Computed values

Crystal, Space group, Case, Theory, DOS within ~0.4 eV of EF [states/eV per atom]
VSiC2, "P3m1, no. 156", "phosphorus incorporated on the silicon sublattice (site 2 of 3), substituted fraction x = 1/12", PBEsol, 0.374
Bi4As3, R-3m, "Pb substituting for Bi (3-fold site), 1 in 16", BEEF-vdW, 0.509